DFT results

InGaZnO4 quenched into the amorphous state at 270 K ps⁻¹, Ga atom (bonded to 4 O at 1.80 to 1.92 Å), pristine structure from quench run 5 / LAK on r2SCAN geometries (remark: such values missed their lab check; a learned potential made the glass; the sign means little, as η is near 1) / ⁷¹Ga quadrupole coupling constant (C_Q) -15.9 MHz